Simulation summary

crystal	space group	functional	result
BiNiO3	R3	hybrid DFT (HSE06)	calculated minimum direct energy gap 1.56 eV; ρ 9.14 g/cm^3; signed distance to the hull of all other phases (positive above) 135 meV atom⁻¹
TiTeF8	I-4	r²SCAN+rVV10	volume per atom 16.2 Å³/atom